With DFT-LDA, we obtain for AlBN2 (P-4m2) (-3.6% biaxial strain in the (001) plane) an effective mass of electrons of 0.50 m0.

With rev-vdW-DF2, we obtain for AlBP2 (Pmm2) an effective mass of electrons of 0.43 m0.

Calculations on Ga3AlIn2N6 (P31m) with r²SCAN yield an effective mass of electrons of 0.16 m0.

With r²SCAN, we obtain for La4LuSc3O12 (P-1) (under uniaxial strain of -1% in the [001] direction) an effective mass of electrons of 1.42 m0.

With r²SCAN, we obtain for cubic CsGeI3 an effective mass of electrons of 0.10 m0.

With r²SCAN, we obtain for TiWO5 (I4mm) (remark: doubtful) an effective mass of electrons of 0.41 m0.

Calculations on monoclinic InGaO3 (C2/m) (10 GPa) with DFT-LDA yield an effective mass of electrons of 0.21 m0.

With DFT-LDA, we obtain for Y6InGaN8 (C2/m) (remark: doubtful) an effective mass of electrons of 0.31 m0.

With GGA-PBEsol, we obtain for Mg2ZrTiO6 (I4/m) an effective mass of electrons of 0.35 m0.

Calculations on GaAlO3 (R3c) (under uniaxial strain of -3% in the [0001] direction) with GGA-PBEsol yield an effective mass of electrons of 0.34 m0.

Calculations on Li2Nb4O11 (C2/m) (at 3 GPa) with PBE+D3(BJ) (remark: doubtful) yield an effective mass of electrons of 1.26 m0.

Calculations on Ag2AlGaTe4 (I-4) with MS2 yield an effective mass of electrons of 0.10 m0.

With DFT-LDA, we obtain for Ba2SrTi3O9 (Pm) ((001)-plane biaxial strain: +1.6%) an effective mass of electrons of 0.72 m0.

Calculations on Cs4Au6S5 (P31m) with r²SCAN yield an effective mass of electrons of 0.70 m0.

Calculations on jadeite (NaAlSi2O6) (C2/c) (+0.75% biaxial strain in the (001) plane) with r²SCAN yield an effective mass of electrons of 0.44 m0.

With GGA-PBE, we obtain for CsSi (I4_1/acd) (+2.25% biaxial strain parallel to (100), zero out-of-plane strain) an effective mass of electrons of 0.51 m0.